DFT results

At the r2SCAN+rVV10 level, the etch step (*Si)3SiF + MeOH(g) → (*Si)3Si(OCH3) + HF(g) (MeOH replacing F) on Si(111) surface with each topmost Si atom bonded to one F atom (1.15 nm² supercell) shows a ZPE correction to the activation energy from the adsorbed state of -0.05 eV, a zero-point energy correction to the TS energy with respect to the isolated reactants of 0.02 eV, a change in zero-point energy upon adsorption, before reaction of 0.07 eV and a zero-point contribution to ΔE_rxn from separated reactants to separated products of -0.06 eV.
According to r2SCAN+rVV10, the reaction O-H* + SiH(NMe2)3 → O-Si(NMe2)3* + H2 (first ligand exchange) on SiO2(101) surface (α-cristobalite) bearing 4.9 OH/nm² as single silanols (surface cell area 1.63 nm²) has a zero-point energy correction to the activation energy from the adsorbed state of -0.10 eV, a ZPE correction to the transition state energy, referenced to the separated reactants of -0.11 eV, a change in zero-point energy on adsorption, before reaction of -0.01 eV and a zero-point vibrational energy (ZPVE) correction to the reaction energy between separated reactants and separated products of -0.23 eV.
According to r2SCAN+rVV10, the reaction O-H* + WF6 → O-WF5* + HF (first ligand exchange) on OH/H-terminated Ge(100)-(2×1), one of each per dimer, with all OH groups on the same side of the dimer row (surface cell area 1.28 nm²) has a zero-point energy correction to the activation energy from the adsorbed state of -0.12 eV, a ZPE correction to the transition state energy, referenced to the separated reactants of -0.05 eV, a change in zero-point energy on adsorption, before reaction of 0.07 eV and a zero-point vibrational energy (ZPVE) correction to the reaction energy between separated reactants and separated products of -0.07 eV.
According to r2SCAN+rVV10, the etch step (*Ge)(*GeH)(*Si)SiH + HF(g) → (*GeH)(*Si)SiHF + *GeH (HF breaking the Si-Ge back bond) on (2×1)-reconstructed Si0.5Ge0.5(100) surface with each dimer atom terminated by one hydrogen atom (Si site with initial bond lengths Si–H 1.49 Å, Si–Si 2.36 Å, Si–Ge 2.40 and 2.45 Å, cleavage of the 2.40 Å bond, 1.22 nm² surface cell) (remark: one random arrangement of the alloy) has a ZPE correction to the activation energy from the adsorbed state of -0.10 eV, a zero-point energy correction to the TS energy with respect to the isolated reactants of -0.06 eV, a change in zero-point energy upon adsorption, before reaction of 0.04 eV and a ZPE correction to ΔE_rxn (product relative to separated reactants) of 0.02 eV.
According to r2SCAN+rVV10, the etch step (*N)2(*NH)GeF + H2O(g) → (*N)2GeF(OH)···*NH2 (H2O adding across the Ge-N back bond (to *NH); Ge in place of the reacting Si atom) on NH2/NH-terminated β-Si3N4(0001) (6.0 NH2/nm², 6.0 NH/nm²) (1.50 nm² supercell) has a ZPE correction to the activation energy from the adsorbed state of -0.07 eV, a zero-point energy correction to the TS energy with respect to the isolated reactants of 0.01 eV, a change in zero-point energy upon adsorption, before reaction of 0.07 eV and a ZPE correction to ΔE_rxn (product relative to separated reactants) of 0.14 eV.